| Formula | Symmetry | Case | Theory | Strain energy E$_s$ [meV atom⁻¹] | σ (uniaxial, tension positive) [GPa] |
|---|---|---|---|---|---|
| LiNaO$_2$Zn | P3m1 | ε_[0001] = -1.2%, uniaxial | MACE-MPA-0 (machine-learned potential) | 0.542 | -1.284 |